Calculated properties

CdSnTe$_{3}$ (R3m) by MACE-MPA-0 (machine-learned potential) -> lowest zone-center optical phonon frequency (negative if imaginary) -25.91 cm^-1
CoGeNiSi (Pmn2$_{1}$), (010) surface plane, 15.8 Å film by PBEsol -> nearest-neighbor distance averaged over all atoms 2.288 Å, z$_{max}$ − z$_{min}$ of the slab's atomic positions 14.97 Å, min. internuclear distance 2.240 Å
Ge2Si4C (Cm) by LDA -> electronic DOS in a window of about ±0.4 eV centered on the Fermi energy 0.071 states/eV per atom
NbO$_{8}$Zr$_{3}$ (Pmm2), $\mathrm{V_{O}}^{0}$ center (site 3 of 6), 24-atom cell, from the pure elements by SevenNet-0 (machine-learned potential) -> E$_{f}$ 5.2 eV
B2 AlIr, $\mathrm{Ir_{Al}}^{0}$ center, 32-atom cell by PBEsol -> mean outward relaxation of the nearest neighbours around the defect 0.050 Å, largest displacement magnitude among host-lattice atoms 0.050 Å
N$_{5}$Ti$_{4}$Zr (C2/m), (100) surface plane, 17.5 Å film by r2SCAN -> workfunction 3.8 eV
3R-NbS$_{2}$, $\mathrm{Cl_{S}}$ center (site 1 of 2), 12.5% Cl by PBE -> electronic DOS in a window of about ±0.4 eV centered on the Fermi energy 0.514 states/eV per atom
AlGa$_{4}$P$_{5}$ (Imm2) by r2SCAN -> calculated largest energy gap near the Fermi level 1.859 eV, calculated energy gap between occupied and unoccupied states 1.859 eV